Simulation summary

## bare Ru(0001), reaction Ru(tmm)(CO)3 → C7H5O3Ru* + H* (by C-H scission; Ru(tmm)(CO)3 = tricarbonyl(trimethylenemethane)ruthenium) at a full inhibitor layer of butanethiol (bound by BuSH → C4H9S* + ½ H2; 5.7 per nm²), less one molecule per cell,, 1.57 nm² cell
rev-vdW-DF2//r²SCAN+rVV10 results
remark: not checked against measurements
ΔE_rxn (separated reactants → adsorbed products): 0.15 eV

## bond scission of adsorbed SiHCl that gives SiH* and Cl* on molybdenum (110)
rev-vdW-DF2 results
remark: not checked against measurements
ΔEr (each adsorbed species calculated separately): -0.96 eV